Calculated properties

- silver aluminum telluride (space group I4̄2d), mercury dopant on a silver site (Hg_Ag), 1 in 8: DFT-PBEsol (remark: doubtful) total spin magnetic moment of the cell 0.499 μB, max. atomic spin moment ms 0.103 μB
- tausonite (strontium titanate), iridium dopant on a titanium site (Ir_Ti), 1 in 8: r2SCAN+rVV10 total spin magnetic moment of the cell 1 μB, max. atomic spin moment ms 0.517 μB
- YSc₅InN₇ (space group R3m), manganese dopant on a scandium site (Mn_Sc) (site 2 of 5), 1 in 15: DFT-r2SCAN total spin magnetic moment of the cell 4 μB, max. atomic spin moment ms 3.589 μB
- Nb₂Ir₂GaBi (space group Fdd2), iron dopant on an iridium site (Fe_Ir), 1 in 8: SCAN+rVV10 total spin magnetic moment of the cell 1.001 μB, max. atomic spin moment ms 1.349 μB
- orthorhombic perovskite ScVO₃, neutral vacancy on the oxygen sublattice (v_O) (site 2 of 2), 40-atom cell: DFT-PBEsol total spin magnetic moment of the cell 16 μB, max. atomic spin moment ms 1.519 μB
- ZnN₆ (space group C2), neutral vacancy on the nitrogen sublattice (V_N) (site 8 of 8), 42-atom cell: DFT-r2SCAN total spin magnetic moment of the cell 1 μB, max. atomic spin moment ms 0.197 μB
- trirutile nickel tantalate, aluminum dopant on a nickel site (Al_Ni), 1 in 4: DFT-r2SCAN total spin magnetic moment of the cell 5 μB, max. atomic spin moment ms 1.556 μB
- Ba2AlNbO6 (space group P4/mmm), neutral Ba vacancy, 30-atom cell: DFT-PBEsol total spin magnetic moment of the cell 2 μB, max. atomic spin moment ms 0.288 μB
- NbMo2Se6, neutral Se vacancy (next to 1 Mo and 2 Nb) in a sheet, 27-atom cell: r2SCAN+D3(BJ) total spin magnetic moment of the cell 1.013 μB, max. atomic spin moment ms 0.292 μB
- hafnium trisulfide (space group P2₁/m), ruthenium dopant on a sulfur site (Ru_S) (site 2 of 3), 4.17% Ru: r2SCAN+rVV10 total spin magnetic moment of the cell 2 μB, max. atomic spin moment ms 1.238 μB
- SrCrF₅ (space group C2/c), neutral vacancy on the fluorine sublattice (V_F) (site 1 of 3), 28-atom cell: DFT-r2SCAN total spin magnetic moment of the cell 13 μB, max. atomic spin moment ms 2.770 μB
- CaFeGaO₄ (space group Cmcm), cobalt dopant on an iron site (Co_Fe), 1 in 6: r2SCAN+rVV10 total spin magnetic moment of the cell 1 μB, max. atomic spin moment ms 3.825 μB
- Cs2Li4AsSb (space group Pmm2), Zn substituting for Li (next to 1 As, 3 Li and 2 Sb), 1 in 16: DFT-r2SCAN total spin magnetic moment of the cell 1 μB, max. atomic spin moment ms 0.151 μB
- orthorhombic beryllium silicon nitride, selenium dopant on a nitrogen site (Se_N) (site 2 of 2), 1 in 32: DFT-r2SCAN (remark: doubtful: the cell isn't fully relaxed) total spin magnetic moment of the cell 1 μB, max. atomic spin moment ms 0.106 μB
- MgFeAlO₄ (space group Imma), neutral aluminum-on-magnesium antisite defect (Al_Mg), 28-atom cell: TASK (remark: doubtful) total spin magnetic moment of the cell 0.015 μB, max. atomic spin moment ms 4.131 μB
- Cs2Sr2PAs (space group P4mm), neutral Sr vacancy, 24-atom cell: DFT-r2SCAN total spin magnetic moment of the cell 2 μB, max. atomic spin moment ms 0.354 μB
- ordered In₀.₇₅Ga₀.₂₅P₀.₇₅As₀.₂₅ (space group P3m1), neutral vacancy on the arsenic sublattice (V_As), 32-atom cell: DFT-r2SCAN (remark: doubtful) total spin magnetic moment of the cell 0.447 μB, max. atomic spin moment ms 0.046 μB
- ZnIn₂SnO₆ (space group R3), bismuth dopant on a tin site (Bi_Sn), 1 in 7: rMS-RPBEl (remark: doubtful: the moment doesn't fit the electron count, so bands are partly filled on this k-mesh) total spin magnetic moment of the cell 0.749 μB, max. atomic spin moment ms 0.125 μB
- La3NbO7 (space group Cmcm), Ir substituting for Nb, 1 in 4: r2SCAN+D3(BJ) total spin magnetic moment of the cell 2 μB, max. atomic spin moment ms 0.995 μB
- ordered Mg₀.₂Zn₀.₈S₀.₈Te₀.₂ (space group R3m), arsenic dopant on a sulfur site (As_S) (site 3 of 4), 1 in 16: GAM (remark: doubtful) total spin magnetic moment of the cell 0.361 μB, max. atomic spin moment ms 0.035 μB
- Fr₂AgGaF₆ (space group Fm3̄m), lead dopant on a gallium site (Pb_Ga), 1 in 4: r2SCAN+rVV10 (remark: doubtful: the moment doesn't fit the electron count, so bands are partly filled on this k-mesh) total spin magnetic moment of the cell 0.750 μB, max. atomic spin moment ms 0.105 μB
- scheelite-type BaWO4 (space group I41/a), Ti substituting for Ba, 1 in 4: DFT-PBEsol total spin magnetic moment of the cell 2 μB
- SrNbNO2 (space group Ima2), Ge substituting for N, 1 in 6: AK13 (remark: doubtful: the moment doesn't fit the electron count, so bands are partly filled on this k-mesh) total spin magnetic moment of the cell 0.501 μB, max. atomic spin moment ms 0.204 μB
- calcium metavanadate (space group C2/m), titanium dopant on a vanadium site (Ti_V), 1 in 6: DFT-PBEsol total spin magnetic moment of the cell 1 μB, max. atomic spin moment ms 0.380 μB